DFT results

Calculations on the reaction CH3C(CH)CH2* + O* → CH3C(CH)CH* + OH* on W(110) with optB88-vdW//rev-vdW-DF2 (remark: not checked against measurements) yield a reaction energy (each species adsorbed separately) of 0.75 eV.
Calculations on the decomposition of surface-bound SiHCH3 to surface-bound SiCH3 and hydrogen adatom on Ru(0001) with rev-vdW-DF2 (remark: not checked against measurements; a bond is so stretched that an adsorbate may be little more than its pieces) yield a reaction energy (each species adsorbed separately) of -0.14 eV.
Calculations on the reaction PH2* + H* → PH* + H2(g) (elimination from an adsorbed fragment; the group's H leaves with the other site's H, and its P atom bonds to that site) at the two atoms of one dimer (Si-PH2 and Si-H) on 2×1-reconstructed Si(001), otherwise H-terminated (2.36 nm² supercell) with HSE06-D3(BJ)//r²SCAN+rVV10 with a ωB97M-V cluster correction (remark: not checked against measurements) yield a reaction energy (to the separated products) of 1.30 eV, a reaction energy (to the adsorbed products, before desorption) of 1.21 eV and a desorption energy of the gaseous product of 0.08 eV.
With RPBE//rev-vdW-DF2, we obtain for cleavage of chlorine from surface-bound SiCl2N(CH3)2, with SiClN(CH3)2 and Cl both staying adsorbed, on NiSi2(111) terminated by silicon (remark: not checked against measurements) a reaction energy (each species adsorbed separately) of -0.12 eV.